Within r²SCAN, a (121)-oriented surface of Be15CdSn16P32 in P-4, No. 81 (remark: may be polar) is found to have an E_surf of 1.02 J/m^2.
Within r²SCAN, a (013)-oriented surface of Ti3Ru in Immm, No. 71 is found to have an E_surf of 2.28 J/m^2.
Within r²SCAN, a (011)-oriented surface of Mo12CrSi23 in P1, No. 1 is found to have an E_surf of 2.07 J/m^2.
A (111)-oriented surface of lanthanum zirconium oxide pyrochlore was studied in r²SCAN+rVV10, where its E_surf equals 1.28 J/m^2.
Within r²SCAN, a (010)-oriented surface of Mn2CoB2 in Cmmm, No. 65 is found to have an E_surf of 2.78 J/m^2.
A (331)-oriented surface of Na3Pd in Fm-3m, No. 225 was studied in r²SCAN, where its E_surf equals 0.34 J/m^2.
Within r²SCAN, the (010) surface of Ta11OsSi24 in C2 is found to have an E_surf of 2.26 J/m^2.
A (310)-oriented surface of LiSc4O5 in I4/m, No. 87 was studied in r²SCAN, where its E_surf equals 1.14 J/m^2.
A (132)-oriented surface of Mn2Co3Si in Cmmm, No. 65 was studied in r²SCAN, where its E_surf equals 2.34 J/m^2.
Within r²SCAN, a (211)-oriented surface of AgPSe in Pnma, No. 62 is found to have an E_surf of 0.32 J/m^2.
The (100) surface of Zr3InN in Pm-3m was studied in r²SCAN, where its E_surf equals 1.45 J/m^2.
A (011)-oriented surface of scandium orthovanadate in Cmcm, No. 63 was studied in r²SCAN, where its E_surf equals 0.79 J/m^2.
Within r²SCAN, a (131)-oriented surface of Hf4ZnN2 in Cmcm, No. 63 is found to have an E_surf of 2.14 J/m^2.
Within r²SCAN, a (331)-oriented surface of Y2Co2O7 in Fd-3m, No. 227 (remark: may be polar) is found to have an E_surf of 1.34 J/m^2.
The (001) surface of PbSe2 in I4/mcm was studied in r²SCAN+rVV10, where its E_surf equals 0.45 J/m^2.
Within r²SCAN, a (311)-oriented surface of Fe4Rh3 in C2/m, No. 12 is found to have an E_surf of 2.19 J/m^2.
The (110) surface of B2 YMg in Pm-3m was studied in r²SCAN+rVV10, where its E_surf equals 1.16 J/m^2.
Within r²SCAN+rVV10, the (210) surface of CaIn2Se4 in Fddd is found to have an E_surf of 0.49 J/m^2.
Within r²SCAN+rVV10, a (010)-oriented surface of GeC6P2H18Cl4 in P21/c, No. 14 is found to have an E_surf of 0.16 J/m^2.
Within r²SCAN, the (210) surface of Y17Bi6GaO36 in P1 is found to have an E_surf of 1.00 J/m^2.
Within r²SCAN, a (101)-oriented surface of CrCoP in Pnma, No. 62 is found to have an E_surf of 1.84 J/m^2.
A (111)-oriented surface of CeMg2Rh in Cmcm, No. 63 was studied in r²SCAN, where its E_surf equals 1.21 J/m^2.
The (211) surface of TiPt2Cu in P4/mmm was studied in r²SCAN+rVV10, where its E_surf equals 2.09 J/m^2.
A (110)-oriented surface of dibismuth tetroxide in C2/c, No. 15 was studied in r²SCAN+rVV10 (remark: may be polar), where its E_surf equals 1.28 J/m^2.
A (001)-oriented surface of Cr2O(PO4) in C2/c, No. 15 was studied in r²SCAN+U+rVV10, where its E_surf equals 1.31 J/m^2.
Within r²SCAN+rVV10, a (041)-oriented surface of CsLaZnTe3 in Cmcm, No. 63 is found to have an E_surf of 0.37 J/m^2.
Within r²SCAN+rVV10, the (10-14) surface of SnGe4Te4S in R3m is found to have an E_surf of 0.45 J/m^2.
A (021)-oriented surface of La3AlTe6 in Cmc21, No. 36 was studied in r²SCAN+rVV10, where its E_surf equals 0.51 J/m^2.
Within r²SCAN, the (103) surface of BeIn2SiN4 in I-4 (remark: may be polar) is found to have an E_surf of 2.17 J/m^2.
Within r²SCAN, a (211)-oriented surface of strontium gallate in Ama2, No. 40 is found to have an E_surf of 1.19 J/m^2.
Within r²SCAN, a (112)-oriented surface of Sc6CoRu5 in Immm, No. 71 is found to have an E_surf of 1.97 J/m^2.
A (20-21)-oriented surface of hexagonal close-packed lanthanum metal was studied in r²SCAN, where its E_surf equals 0.77 J/m^2.